| formula | symmetry | system | theory | result |
|---|---|---|---|---|
| AcHfPS2(001) surface | Pnma, No. 62 | - | r2SCAN+rVV10 | surface formation energy 0.88 J m⁻² |
| rocksaline MgN2W | - | - | DD-RSH-CAM with spin-orbit coupling | calculated band gap E_g 1.67 eV |
| potassium sulphide | Pnma, No. 62 | - | r2SCAN+rVV10 | net magnetization 0.00 Bohr magnetons per atom |
| O48OsSn16Ti7 | Cmmm, No. 65 | - | HSE06 hybrid DFT | calculated band gap E_g 2.06 eV |
| Ge8HfSe24Si3 | P1, No. 1 | - | r2SCAN+rVV10 | net magnetization 0.00 Bohr magnetons per atom |
| niobium(V) oxide | C2, No. 5 | - | r2SCAN meta-GGA | net magnetization 0.00 Bohr magnetons per atom |
| Be27PoS26 | R3m | (11-20) surface | r2SCAN meta-GGA | IP 5.08 eV |
| Ti2TaN3 | P-3m1 | - | r2SCAN meta-GGA | theoretical density 8.93 g/cm^3; energy relative to competing phases 107 meV per atom; cohesion energy 6.92 eV per atom; DOS(E_F) 0.43 per eV per atom |
| F24K6Rb8Si4Te3 | R-3m, No. 166 | - | r2SCAN meta-GGA | volume 22.4 Å3/atom |
| HfNi2Pt(111) surface | P4/mmm, No. 123 | spin-restricted | r2SCAN meta-GGA | work function φ 4.82 eV |
| As2SrZn | P21/m, No. 11 | - | r2SCAN+rVV10 | volume 23.0 Å3/atom |
| NbGe | P213 | - | r2SCAN meta-GGA | formation energy from the elements -0.39 eV per atom |